DFT results

| Formula | Symmetry | System | Method | Remark | Relative area of the {001} form in the equilibrium morphology [%] |
|---|---|---|---|---|---|
| Ga2 Ge1 Te1 | I$\bar{4}$2d, tetragonal | face: (0 0 1) | r2SCAN+rVV10 | - | 0.0 |
| Al1 Ba3 O5 | I4/mcm, tetragonal | - | r2SCAN meta-GGA | - | 0.0 |
| Pb1 Sn1 Te2 | P4/mmm, tetragonal | - | r2SCAN+rVV10 | - | 9 |
| Li2 Ru1 Si1 Sr1 | Cmcm, orthorhombic | - | r2SCAN meta-GGA | - | 6 |
| InGaBi2 | I-42d | - | r2SCAN+rVV10 | - | 0.0 |
| RhIr(CN)4 | I4/m | face: (0 0 1) | r2SCAN+rVV10 | with most of the surface rearranged | 48 |
| B2 Ge1 Mn5 | I4/mcm, tetragonal | - | r2SCAN meta-GGA | - | 16 |
| Li2B3C3 | P63/mcm | face: (0 0 1) | DFT (PBEsol) | - | 45 |